Simulation summary

* wurtzite magnesium telluride, -2.4% biaxial strain in the (0001) plane: DFT (PBE) strain energy per atom 8.046 meV atom⁻¹, average of the two in-plane principal stresses (tension taken as positive) -1.519 GPa
* aluminium vanadate (P-421m, #113), at 12 GPa: DFT (PBE) computed Eg 0.9 eV